Simulation summary

Compound	System	Theory	Remark	Result
the reaction SiCH3* → CH3* + Si* on Mo(110)	-	r2SCAN+rVV10//rev-vdW-DF2	the same calculation in rev-vdW-DF2 missed its lab check	E_a from the adsorbed reactant 1.30 eV
the reaction Ru(C6H6)(chd)* → Ru(cyclo[CH2CHCHCHCHCH])(C6H6)* + H* on Ru(0001) precovered with 10.1 H per nm²	1.59 nm² cell, chd: 1,3-cyclohexadiene	optB88-vdW//rev-vdW-DF2	the same calculation in rev-vdW-DF2 missed its lab check on clean surfaces' barriers; the search may have missed a lower arrangement of the layer	E_a from the adsorbed reactant 1.04 eV; change in transition-state energy from the clean surface, with both energies relative to the gas 0.20 eV
AlF* dissociation to Al* and F* on the Rh(211) surface	-	rev-vdW-DF2	this method missed its lab check	E_a from the adsorbed reactant 1.69 eV; TS energy vs. gas-phase reactant -2.14 eV
the reaction CH3CH2OH* → CH3CH2O* + H* on Ir(111) precovered with 11.6 F per nm²	1.03 nm² cell	r2SCAN+rVV10//rev-vdW-DF2	the same calculation in rev-vdW-DF2 missed its lab check on clean surfaces' barriers	E_a from the adsorbed reactant 1.74 eV; reverse E_a relative to isolated adsorbed products 0.92 eV; change in transition-state energy from the clean surface, with both energies relative to the gas -0.58 eV
the reaction CNH2* → CNH* + H* on Ni/Si-terminated NiSi(010) (axes b < a < c)	-	RPBE//rev-vdW-DF2	-	E_a from the adsorbed reactant 1.13 eV
cyclo[CH(SiH2)CHCHCHCH]* → cyclo[CH(SiH)CHCHCHCH]* + H* on Si-terminated tetragonal MoSi2(112)	-	rev-vdW-DF2	this method missed its lab check; the surface itself rearranges; the saddle has no imaginary mode on a rigid slab	E_a from the adsorbed reactant 0.53 eV